Computed values

Within WC, MgGa2Se4 in No. 121 is found to have an E_f of -0.8 eV atom⁻¹.

Rb2HgSe in No. 225 was studied in mTASK, where its CBM effective mass equals 0.47 m0.

MgTiCuZn in No. 216 (pressure: 20 GPa) was studied in GGA-PBEsol, where its cell volume per atom equals 13 Å³/atom.

CaMg2CdO4 in No. 65 ((001) in-plane biaxial strain of +3%) was studied in GGA-PBEsol, where its calculated band gap equals 1.9 eV.

Co2GaAl in Fm-3m was studied in optB88-vdW, where its DOS near EF (about ±0.2 eV) equals 0.628 states/eV per atom, its mean Fermi velocity ⟨vF⟩ equals 2.717 10⁵ m/s, its free-carrier plasma energy averaged over all directions equals 4.118 eV and its ρ0λ averaged over transport directions equals 15.31 10⁻¹⁶ Ω m².

Within GGA-PBEsol, PbSi5 in Imm2 is found to have a DOS near EF (about ±0.2 eV) of 0.066 states/eV per atom, a modulus of rigidity (Hill average) of 45.19 GPa, an aggregate Young's modulus Y (VRH) of 113.1 GPa, a ν_VRH of 0.252, a polycrystalline longitudinal sound velocity of 5.657 km/s and a transverse sound velocity vt of the polycrystalline aggregate of 3.258 km/s.

Within r²SCAN, HfZr5Rh4Cu2 in No. 107 ((110) in-plane biaxial strain of +3%) is found to have a relative change in the (110) interplanar spacing of -4.524 %.

AlGaSe5 in No. 82 was studied in DD-PBE0, where its calculated smallest valence-to-conduction band gap at the same k-point equals 2.348 eV.